{"formula": "tetragonal Hf2Ti2VN5", "sg": "I4mm, no. 107", "xc": "SevenNet-0 (machine-learned potential)", "ΔH_f [eV atom⁻¹]": -1.6}
{"formula": "rhombohedral Hf5CN4", "sg": "R-3m, no. 166", "xc": "DFT (PBE)", "remark": "doubtful: it includes the strain energy of another functional's geometry", "ΔH_f [eV atom⁻¹]": -1.6}
{"formula": "monoclinic MoSeTe", "sg": "P21/m, no. 11", "case": "two-dimensional structure, 1 layer", "xc": "PBE+D3(BJ)", "ΔH_f [eV atom⁻¹]": -0.3}
{"formula": "hexagonal Ta6In5", "sg": "P63/mmc, no. 194", "xc": "DFT (PBE)", "ΔH_f [eV atom⁻¹]": 0.2}
{"formula": "trigonal ordered Cs0.5Rb0.5NaBeF4", "sg": "P3, no. 143", "xc": "MS2", "ΔH_f [eV atom⁻¹]": -3.0}
{"formula": "orthorhombic ZrTaW2Si8", "sg": "C222, no. 21", "xc": "PET-MAD-S 1.6 (machine-learned potential)", "ΔH_f [eV atom⁻¹]": -0.3}
{"formula": "HfS3", "sg": "P21/m", "xc": "DFT-LDA", "ΔH_f [eV atom⁻¹]": -1.4}
{"formula": "trigonal ordered W0.5Mo0.5N", "sg": "P3m1, no. 156", "xc": "PET-MAD-S 1.6 (machine-learned potential)", "ΔH_f [eV atom⁻¹]": -0.4}